Simulation summary

Q: What does r2SCAN on HSE06 geometries give for a substitutional Ga dopant next to a substitutional Pt dopant (Ga_Si–Pt_Si) in diamond cubic silicon (charge 0, spin 1/2, about Cs symmetry, nucleus: Si with 1 Pt at 2.33 Å and 3 Si at 2.35 to 2.39 Å, 2.33 Å from the atom with the most spin, mean of 2 alike) (remark: the isotropic part lacks core polarization)?
A: The isotropic ²⁹Si hyperfine parameter A_iso is -19.3 MHz and the axial spin-dipolar term b of the ²⁹Si A-tensor (A∥ = a_iso + 2b) is -6.06 MHz.

Task: estimate the HSE result for Ag on Si's site in 3C-SiC [F-43m] (3C polytype, charge -2, spin 1/2, about C3v symmetry, nucleus: Si with 4 C at 1.84 to 1.91 Å, 1.84 Å from the atom with the most spin, mean of 3 alike) (remark: the isotropic part lacks core polarization).
Answer: isotropic ²⁹Si hyperfine parameter A_iso 22.7 MHz and axial spin-dipolar term b of the ²⁹Si A-tensor (A∥ = a_iso + 2b) 0.24 MHz